Relaxed structures from a DFT study of GeH4 adsorbed on a free monolayer of WS2

They can include metastable forms and reference structures, such as a clean host or a free molecule. Learned potentials proposed many of the starting structures, and made any amorphous part.

A slab (GeH4S32W16), relaxed in r2SCAN+rVV10 with the first atom held:
53
Lattice="12.6823 0 0 -6.3411 10.9832 0 0 0 20" pbc="T T F"
S 1.585 0.915 5
S 4.754 0.914 4.998
S 7.927 0.915 4.996
S 11.098 0.915 4.999
S 0 3.661 5
S 3.17 3.661 5
S 6.341 3.662 4.998
S 9.512 3.662 4.998
S -1.585 6.407 5
S 1.585 6.406 5
S 4.756 6.406 5
S 7.927 6.407 5
S -3.171 9.152 5
S -0.001 9.151 4.998
S 3.172 9.151 4.998
S 6.342 9.152 5
W 0 1.83 6.562
W 3.171 1.83 6.562
W 6.34 1.831 6.558
W 9.513 1.831 6.559
W -1.585 4.576 6.562
W 1.585 4.576 6.562
W 4.756 4.576 6.562
W 7.926 4.576 6.561
W -3.17 7.322 6.562
W 0 7.322 6.562
W 3.171 7.322 6.561
W 6.341 7.322 6.562
W -4.756 10.068 6.562
W -1.585 10.068 6.561
W 1.586 10.066 6.558
W 4.756 10.068 6.561
S 1.585 0.915 8.125
S 4.757 0.915 8.123
S 7.925 0.915 8.113
S 11.096 0.915 8.124
S 0 3.66 8.125
S 3.171 3.66 8.124
S 6.342 3.659 8.124
S 9.511 3.66 8.123
S -1.585 6.406 8.125
S 1.586 6.407 8.124
S 4.756 6.406 8.124
S 7.926 6.406 8.124
S -3.17 9.153 8.124
S 0.001 9.154 8.124
S 3.17 9.152 8.123
S 6.341 9.152 8.124
H 9.285 1.893 10.977
H 2.205 10.509 11.09
H 6.881 1.357 11.289
Ge 8.302 0.929 11.627
H 8.496 0.94 13.136

A slab (GeH4S32W16), relaxed in r2SCAN+rVV10 with the first atom held:
53
Lattice="12.6823 0 0 -6.3411 10.9832 0 0 0 20" pbc="T T F"
S 1.585 0.915 5
S 4.755 0.915 5
S 7.926 0.916 4.999
S 11.097 0.916 4.999
S -0.001 3.662 5
S 3.17 3.661 5
S 6.341 3.661 5
S 9.511 3.662 5
S -1.586 6.407 5.001
S 1.584 6.407 4.999
S 4.756 6.406 4.999
S 7.926 6.407 5.001
S -3.172 9.153 5.001
S -0.002 9.152 4.999
S 3.17 9.153 4.998
S 6.341 9.153 5
W 0 1.831 6.562
W 3.17 1.83 6.563
W 6.341 1.831 6.562
W 9.511 1.831 6.561
W -1.586 4.576 6.563
W 1.585 4.577 6.562
W 4.755 4.576 6.561
W 7.926 4.576 6.562
W -3.171 7.322 6.563
W 0 7.322 6.562
W 3.17 7.321 6.56
W 6.34 7.322 6.562
W -4.757 10.068 6.563
W -1.586 10.068 6.563
W 1.583 10.069 6.559
W 4.756 10.069 6.561
S 1.584 0.915 8.125
S 4.755 0.915 8.125
S 7.926 0.914 8.124
S 11.096 0.916 8.124
S 0 3.661 8.125
S 3.17 3.661 8.125
S 6.34 3.661 8.125
S 9.511 3.661 8.124
S -1.585 6.407 8.125
S 1.586 6.408 8.125
S 4.755 6.406 8.123
S 7.925 6.407 8.125
S -3.171 9.153 8.125
S 0 9.153 8.124
S 3.168 9.153 8.117
S 6.34 9.153 8.126
H 4.58 10.282 10.934
H 4.21 7.83 11.036
H 2.321 9.389 11.449
Ge 3.815 9.171 11.638
H 4.149 9.183 13.123

A slab (GeH4S32W16), relaxed in r2SCAN+rVV10 with the first atom held:
53
Lattice="12.6823 0 0 -6.3411 10.9832 0 0 0 20" pbc="T T F"
S 1.585 0.915 5
S 4.756 0.915 5.001
S 7.926 0.915 5
S 11.097 0.915 5
S 0 3.661 5.001
S 3.17 3.661 5
S 6.34 3.661 5
S 9.512 3.661 4.999
S -1.585 6.407 5.001
S 1.585 6.407 5.001
S 4.755 6.407 5.001
S 7.926 6.407 5
S -3.17 9.152 5.001
S 0 9.152 5.001
S 3.17 9.152 5
S 6.341 9.152 5
W 0.001 1.83 6.563
W 3.171 1.83 6.562
W 6.341 1.83 6.563
W 9.511 1.831 6.562
W -1.585 4.576 6.563
W 1.585 4.576 6.563
W 4.756 4.576 6.563
W 7.926 4.577 6.561
W -3.171 7.322 6.563
W 0 7.322 6.564
W 3.17 7.322 6.563
W 6.341 7.322 6.563
W -4.756 10.068 6.562
W -1.585 10.068 6.563
W 1.585 10.068 6.563
W 4.756 10.066 6.561
S 1.586 0.914 8.124
S 4.756 0.915 8.125
S 7.927 0.916 8.126
S 11.096 0.913 8.121
S 0 3.661 8.126
S 3.17 3.66 8.125
S 6.341 3.661 8.125
S 9.51 3.662 8.124
S -1.586 6.406 8.126
S 1.585 6.406 8.126
S 4.756 6.407 8.125
S 7.926 6.406 8.125
S -3.171 9.152 8.125
S 0 9.153 8.126
S 3.171 9.153 8.125
S 6.341 9.153 8.125
H 0.189 1.567 10.896
H 10.662 2.692 10.972
H 10.848 0.283 11.546
Ge 11.539 1.636 11.628
H -0.907 2.003 13.086
